DFT results

Crystal & Symmetry & Case & Method & Surface energy per unit area [J m⁻²] \\
\hline
Ni2B (dinickel boride) & I4/mcm & (312)-oriented surface, spin polarisation off & DFT-r2SCAN & 2.53 \\
AsGePZn(20-1) & Cc & - & DFT-r2SCAN & 0.80 \\